Task: estimate the PET-OMAD-S (machine-learned potential) result for Au2 Ga1 Sr1 in P6_3/mmc.
Answer: atomic volume 22.8 Å³ per atom

Q: What does HSE06 hybrid DFT give for the (001) surface of LaYGe3 in Cmcm (6.0 Å film)?
A: The computed energy gap is 0.00 eV.